{"compound": "Ca4NiO6", "space_group": "R-3c", "system": "S substituting for O, 1 in 24", "method": "HSE06", "lattice constant a [Å]": 9.214, "lattice constant c [Å]": 11.21, "mean distance from the doped site to its nearest neighbour [Å]": 2.201, "change in volume per atom [%]": 3.173}
{"compound": "monoclinic Cd₅B₃O₉F", "space_group": "Cm", "system": "neutral vacant oxygen site (Va_{O}) (site 1 of 5), simulation box of 36 atoms", "method": "HSE06", "calculated widest gap near the Fermi level [eV]": 2.741, "calculated gap between filled and empty levels [eV]": 2.741}